{"formula": "hexagonal RhCu7", "sg": "P-6m2", "case": "at 2.5 GPa", "xc": "r²SCAN", "unit-cell edge length a [angstrom]": 4.045, "c [angstrom]": 7.242, "calculated density [g/cm³]": 8.863, "average distance from each atom to its closest neighbor [angstrom]": 2.349, "d_min(Cu–first shell) [angstrom]": 2.335, "d_max from Cu to its first coordination shell [angstrom]": 2.642}
{"formula": "orthorhombic GeSi5", "sg": "C222", "xc": "r²SCAN", "unit-cell edge length a [angstrom]": 5.474, "lattice constant b [angstrom]": 16.42, "c [angstrom]": 5.473, "calculated density [g/cm³]": 2.877, "average distance from each atom to its closest neighbor [angstrom]": 2.363}
{"formula": "cubic W3Au", "sg": "Pm-3n", "xc": "r²SCAN", "unit-cell edge length a [angstrom]": 5.042, "calculated density [g/cm³]": 19.39, "average distance from each atom to its closest neighbor [angstrom]": 2.596, "d_min(Au–first shell) [angstrom]": 2.819, "d_max from Au to its first coordination shell [angstrom]": 2.819}
{"formula": "Co5Ge", "sg": "P-3m1", "case": "at 2.5 GPa", "xc": "r²SCAN", "unit-cell edge length a [angstrom]": 3.982, "c [angstrom]": 4.890, "calculated density [g/cm³]": 9.084, "average distance from each atom to its closest neighbor [angstrom]": 2.412, "d_min(Ge–first shell) [angstrom]": 2.434, "d_max from Ge to its first coordination shell [angstrom]": 2.445}